* Ir-Rh-Co compound IrRh5Co4 [Cmmm]: PET-OMat-S (machine-learned potential) (remark: not the ground state) G_VRH 123.3 GPa, polycrystalline Young's modulus (Hill) 289.3 GPa, maximum phonon frequency at Γ (simulation cell) 241.1 cm^-1, ΔE_mix vs. I4/mmm Rh3Co2 and I4/mmm Ir3Co2 0.461 meV atom⁻¹, Poisson's ratio from the Hill-averaged bulk and shear moduli 0.173, longitudinal acoustic velocity (polycrystalline average) 5.056 km s⁻¹
* Ta2VN3 (tantalum vanadium nitride) [P-62c]: PET-OMat-S (machine-learned potential) G_VRH 157.6 GPa, polycrystalline Young's modulus (Hill) 402.8 GPa, elastic constant C11 480.8 GPa, elastic constant C12 228.1 GPa, elastic constant C13 168.9 GPa, elastic constant C33 629.7 GPa
* MgY2ScN (magnesium yttrium scandium nitride) [P4/mmm]: PET-OMAD-S (machine-learned potential) G_VRH 55.98 GPa, polycrystalline Young's modulus (Hill) 136.4 GPa, elastic constant C11 141.0 GPa, elastic constant C12 36.92 GPa, elastic constant C13 54.14 GPa, elastic constant C33 160.0 GPa
* TaW4 [I4/mmm]: PET-OMAD-S (machine-learned potential) G_VRH 106.2 GPa, polycrystalline Young's modulus (Hill) 281.4 GPa, elastic constant C11 406.3 GPa, elastic constant C12 203.2 GPa, elastic constant C13 197.7 GPa, elastic constant C33 397.7 GPa; vs experiment: Ta0.2W0.8 (alloy, Im-3m): Young's modulus = 321 GPa (polycrystal, powder metallurgy, read from smoothed curve)
* TiSiO4 [P2/c]: PBEsol G_VRH 132.2 GPa, polycrystalline Young's modulus (Hill) 339.4 GPa, Poisson's ratio from the Hill-averaged bulk and shear moduli 0.284, longitudinal acoustic velocity (polycrystalline average) 10.04 km s⁻¹, polycrystalline shear wave velocity 5.517 km s⁻¹
* AgGaSe2O8 [C2/m]: PBEsol G_VRH 23.97 GPa, polycrystalline Young's modulus (Hill) 61.05 GPa, Poisson's ratio from the Hill-averaged bulk and shear moduli 0.274, longitudinal acoustic velocity (polycrystalline average) 4.016 km s⁻¹, polycrystalline shear wave velocity 2.242 km s⁻¹
* Hf-Ta-W-Mo compound HfTaWMo [Pmmm]: PET-MAD-S 1.6 (machine-learned potential) G_VRH 52.52 GPa, polycrystalline Young's modulus (Hill) 142.9 GPa, Poisson's ratio from the Hill-averaged bulk and shear moduli 0.360, longitudinal acoustic velocity (polycrystalline average) 3.982 km s⁻¹, polycrystalline shear wave velocity 1.861 km s⁻¹, Debye temperature from elastic constants 240.3 K
* Ir-Ru-Cu-Al compound IrRuCu2Al4 [Cmm2]: PET-OMat-S (machine-learned potential) G_VRH 87.80 GPa, polycrystalline Young's modulus (Hill) 224.0 GPa, Poisson's ratio from the Hill-averaged bulk and shear moduli 0.276, longitudinal acoustic velocity (polycrystalline average) 5.919 km s⁻¹, polycrystalline shear wave velocity 3.294 km s⁻¹, Debye temperature from elastic constants 458.1 K
* NbGa [Cmcm]: PET-OMAD-S (machine-learned potential) G_VRH 69.92 GPa, polycrystalline Young's modulus (Hill) 182.3 GPa, Poisson's ratio from the Hill-averaged bulk and shear moduli 0.303, longitudinal acoustic velocity (polycrystalline average) 5.455 km s⁻¹, polycrystalline shear wave velocity 2.898 km s⁻¹, Debye temperature from elastic constants 380.9 K
* RbKZn2Sb2 [P-3m1]: PET-OMAD-S (machine-learned potential) G_VRH 19.32 GPa, polycrystalline Young's modulus (Hill) 46.91 GPa, elastic constant C11 84.49 GPa, elastic constant C12 24.47 GPa, elastic constant C13 7.54 GPa, elastic constant C33 32.01 GPa
* CuHg2GaTe4 (copper mercury gallium telluride) [Cm]: MACE-MPA-0 (machine-learned potential) G_VRH 15.28 GPa, polycrystalline Young's modulus (Hill) 40.36 GPa, Poisson's ratio from the Hill-averaged bulk and shear moduli 0.321, longitudinal acoustic velocity (polycrystalline average) 2.954 km s⁻¹, polycrystalline shear wave velocity 1.518 km s⁻¹, Debye temperature from elastic constants 158.3 K
* RbTaOI4 [C2]: SevenNet-l3i5+D3(BJ) (machine-learned potential) G_VRH 10.85 GPa, polycrystalline Young's modulus (Hill) 27.42 GPa, maximum phonon frequency at Γ (simulation cell) 395.1 cm^-1, Poisson's ratio from the Hill-averaged bulk and shear moduli 0.263